Calculated properties

[r2SCAN] K2BaMgP2O8 [P-3m1, #164], biaxial ε∥ = -1.5%, (0001) plane: elastic strain energy = 4.970 meV per atom, mean in-plane stress (negative in compression) = -3.736 GPa
[PBE+D3] 1T-tin diselenide [P-3m1, #164], +3% [1-100] uniaxial strain (remark: without LO-TO splitting): highest optical phonon frequency at Γ = 234 cm⁻¹
[PBE] Ba2ZrHfO6 [P4/mmm, #123]: atomic volume = 15 A^3/atom
[r2SCAN] SrHfSb2Se2 [P4mm, #99]: atomic volume = 26 A^3/atom